DFT results

Hf3SnS8 in #164, +1% biaxial strain in the (0001) plane by SevenNet-l3i5+D3(BJ) (machine-learned potential) => strain energy 2.158 meV/atom, mean in-plane stress σ_∥ (positive = tensile) 1.562 GPa
MnPt6Ni5 in #123, +1% biaxial strain in the (001) plane by PBE => a 2.765 Å, lattice parameter c 21.55 Å, crystal density 15.31 g/cc, average nearest-neighbor distance 2.648 Å, minimum first-shell distance around Mn 2.713 Å, distance from Mn to its farthest first-shell neighbor 2.765 Å